NaIO3 (space group Pnma) | r2SCAN | Na a-axis RMS displacement at 298 K: 0.127 angstrom | b-axis RMS displacement of Na at 298 K: 0.127 angstrom | 298 K rms displacement ⟨u_c²⟩^(1/2) of sodium atoms: 0.117 angstrom | I a-axis RMS displacement at 298 K: 0.094 angstrom | b-axis RMS displacement of I at 298 K: 0.123 angstrom | 298 K rms displacement ⟨u_c²⟩^(1/2) of iodine atoms: 0.094 angstrom
monoclinic silver palladium fluoride Ag2PdF5 (space group C2/c) | r2SCAN | F a-axis RMS displacement at 298 K: 0.158 angstrom | b-axis RMS displacement of F at 298 K: 0.143 angstrom | 298 K rms displacement ⟨u_c²⟩^(1/2) of fluorine atoms: 0.153 angstrom
triclinic barium silver zinc fluoride BaAg2ZnF8 (space group P-1) | r2SCAN | Ag a-axis RMS displacement at 298 K: 0.120 angstrom | b-axis RMS displacement of Ag at 298 K: 0.104 angstrom | 298 K rms displacement ⟨u_c²⟩^(1/2) of silver atoms: 0.119 angstrom | Ba a-axis RMS displacement at 298 K: 0.110 angstrom | b-axis RMS displacement of Ba at 298 K: 0.122 angstrom | 298 K rms displacement ⟨u_c²⟩^(1/2) of barium atoms: 0.102 angstrom
monoclinic CuLaSTe (space group P21/c) | r2SCAN | Te a-axis RMS displacement at 298 K: 0.090 angstrom | b-axis RMS displacement of Te at 298 K: 0.087 angstrom | 298 K rms displacement ⟨u_c²⟩^(1/2) of tellurium atoms: 0.099 angstrom | S a-axis RMS displacement at 298 K: 0.092 angstrom | b-axis RMS displacement of S at 298 K: 0.087 angstrom | 298 K rms displacement ⟨u_c²⟩^(1/2) of sulfur atoms: 0.091 angstrom